Q: What does DFT (r2SCAN) give for GaNbTaB [P-3m1, trigonal]?
A: The E_f is -0.5 eV/atom.

Q: What does DFT (r2SCAN) give for NbMn2Pd8 [C2/m]?
A: The E_f is -0.4 eV/atom.

Task: estimate the DFT (r2SCAN) result for Au4AgSr2Si3 [P-4m2, tetragonal].
Answer: E_f -0.5 eV/atom

Task: estimate the r²SCAN+rVV10 result for C11H17NO [C2, monoclinic].
Answer: E_f -0.2 eV/atom

Q: What does DFT (r2SCAN) give for TbYSi2O7 [C2]?
A: The E_f is -3.5 eV/atom.

Task: estimate the DFT (r2SCAN) result for Al5RhLa [P4/mmm, tetragonal].
Answer: E_f -0.6 eV/atom

Task: estimate the r²SCAN+U+rVV10 result for NiCl3 [P312].
Answer: E_f -0.6 eV/atom

Task: estimate the r²SCAN+rVV10 result for C32H26O2 [P-1, triclinic].
Answer: E_f 0.0 eV/atom

Q: What does r²SCAN+rVV10 give for Y2(CO3)2(C2O4)·2H2O [Cmcm, orthorhombic]?
A: The E_f is -1.9 eV/atom.

Task: estimate the DFT (r2SCAN) result for NiCoCaB2 [I-4m2, tetragonal].
Answer: E_f -0.3 eV/atom

Task: estimate the DFT (r2SCAN) result for CuAgAu2 [I4/mmm].
Answer: E_f 0.0 eV/atom

Task: estimate the r²SCAN+U result for CrSr2BaO5 [I4/mcm, tetragonal].
Answer: E_f -2.8 eV/atom

Q: What does DFT (r2SCAN) give for Sc2MnIr3Si4 [P-4m2]?
A: The E_f is -0.9 eV/atom.

Task: estimate the r²SCAN+U+rVV10 result for MnFr3Cl5 [I4/mcm, tetragonal].
Answer: E_f -2.1 eV/atom

Task: estimate the r²SCAN+U result for Co2SrBa2O6 [R-3m, rhombohedral].
Answer: E_f -2.2 eV/atom

Q: What does DFT (r2SCAN) give for Zn2PtSr2 [C2/m, monoclinic]?
A: The E_f is -0.6 eV/atom.